Calculated properties

PW91 gives a (100)-oriented ordered Sc0.6Ga0.4N surface in C2/m (13.5 Å film) (remark: doubtful: it includes the strain energy of another functional's geometry) a surface energy per unit area of 2.7 J/m2.

PET-OMat-S+D3(BJ) (machine-learned potential) predicts that a (10-10)-oriented WZ gallium arsenide surface (6.9 Å film) has a surface energy per unit area of 0.7 J/m2. As measured, GaAs (F-43m) has a surface energy of 0.73 J/m² (single crystal, (110) face, indentation bend fracture).

PBE predicts that Sc5N4P in I4/m has a length of lattice vector a of 7.376 angstrom, a c-axis length of 4.754 angstrom, a D_calc of 4.003 g/cm³, an average nearest-neighbor distance of 2.204 angstrom and a closest atom–atom distance of 2.163 angstrom.

HSE06@PBE gives cubic potassium hexachlorostannate a computed VBM–CBM gap of 3.7 eV.

PBE predicts that D03 Ta3W in Fm-3m has a cell volume per atom of 18 Å3/atom.

PBE+D3(BJ) gives a sheet of Bi2InSbTe6 in Pm (2 layers) an average nearest-neighbor distance of 3.022 angstrom, a thickness between the outermost atoms of 17.48 angstrom and an average interlayer distance d of 10.04 angstrom.

PBEsol predicts that Sb substituting for Mg (site 2 of 3) in Mg5ZnO6 in Cmmm (1 in 10) has a substitution energy E_sub of 7.6 eV.

SCAN predicts that a neutral Ga-on-In antisite (site 1 of 2) in InGaAlSb3 in P1 (24-atom cell, from the pure elements) (remark: doubtful: it includes the strain energy of another functional's geometry) has a formation energy of 0.1 eV.

PBEsol gives InGa2AlO6 in Cm a length of lattice vector a of 12.32 angstrom, a unit-cell parameter b of 3.073 angstrom and a c-axis length of 5.984 angstrom.

LDA+U gives the (11-20) surface of delafossite CuInO2 in R-3m (8.4 Å film) an electron affinity χ of 4.8 eV.

LDA gives Co2CuAuIn3Al3 in Pm (remark: doubtful: it includes the strain energy of another functional's geometry) a formation energy referenced to the Pm phases of Co2Au2In3Al3 and Co2Cu2In3Al3 of 27.15 meV/atom.

PBEsol predicts that a neutral Cd vacancy (site 1 of 4) in Cd4S3Se in P3m1 (32-atom cell, from the pure elements) (remark: doubtful: it includes the strain energy of another functional's geometry) has a formation energy of 3.9 eV.

PW91 predicts that a (010)-oriented TaWSi4 surface in Cmmm (8.0 Å film) has a WF of 4.3 eV.

PBE+D3(BJ) gives a sheet of W2SSe3 in Pmc21 (2 layers) (remark: doubtful) an electron affinity χ of 4.0 eV.

r²SCAN+rVV10 gives the point defect N_O in ceria in I4/mmm (under +1.6% of biaxial strain in the (001) plane, 1 in 16) a net magnetic moment of the simulation cell (spin only) of 1 Bohr magnetons and a maximum atom-resolved spin moment of 0.541 Bohr magnetons.

HSE06@PBE gives the (100) surface of Li3AgCl3Br in I4mm (7.8 Å film) a computed direct gap Eg,dir of 4.921 eV.

PBEsol predicts that the neutral point defect Li_In in Li2AgIn in F-43m (32-atom cell) has a near-Fermi-level density of states (DOS, window half-width ≈ 0.4 eV) of 0.316 states/eV per atom.

r²SCAN predicts that the (010) surface of TaNbSe3 in P21/m (6.9 Å film) (remark: doubtful: it includes the strain energy of another functional's geometry) has a surface energy per unit area of 0.8 J/m2.

PBE predicts that the point defect P_S in a sheet of MoSSe (12.5% P) (remark: doubtful) has an electron affinity χ of 5.5 eV.

HSE06@PBE gives a (010)-oriented cesium peroxide surface in Immm (6.4 Å film) an ionisation energy of 3.6 eV.

optB88-vdW gives ordered Hf0.5Zr2.5CN2 in Pm (remark: doubtful: it includes the strain energy of another functional's geometry) a ΔHf of -1.7 eV/atom.

r²SCAN gives a sheet of MoSTe (remark: doubtful) an electron affinity χ of 4.9 eV.

rev-vdW-DF2 gives a sheet of GeSb2STe3 in R3m (1 layer) a ΔHf of -0.1 eV/atom.

PBE gives a (110)-oriented ordered InTe0.5Se0.5 surface in P4/mmm (6.1 Å film) a near-Fermi-level density of states (DOS, window half-width ≈ 0.2 eV) of 0.395 states/eV per atom.